{"formula": "amorphous SiO2 with 4.1 OH per nm²", "case": "reaction O-H* + (O)2Zr(NEtMe)2* → (O)3Zr(NEtMe)* + HNEtMe (later ligand exchange; following O-H* + Zr(NEtMe)4 → O-Zr(NEtMe)3* + HNEtMe and then O-H* + O-Zr(NEtMe)3* → (O)2Zr(NEtMe)2* + HNEtMe; the grafted Zr is bonded to two O of the surface), 1.45 nm² cell", "xc": "r²SCAN+rVV10", "remark": "may be largely strain; one patch of a glass that a learned potential made", "zero-point correction to ΔE_rxn to the separated products [eV]": 0.03}
{"formula": "diamond cubic Si", "sg": "Fd-3m", "case": "In on Si's site next to S on Si's site, charge 0, spin 1/2, about C3v symmetry, nucleus: Si with 4 Si at 2.36 Å, 4.49 Å from the atom with the most spin, mean of 3 alike", "xc": "HSE06", "remark": "probably depends on the cell's size", "Voronoi spin population of the atom [electrons]": 0.001, "site-projected net spin of s character (PAW sphere) [electrons]": 0.001}